| formula | space group | functional | result |
|---|---|---|---|
| LaCoH6 | R-3m, rhombohedral | BLYP | highest zone-centre vibration of the computed cell 1890 cm⁻¹ |
| ZnHgSeTe | P3m1 | GGA-PBEsol | formation energy -0.3 eV per atom |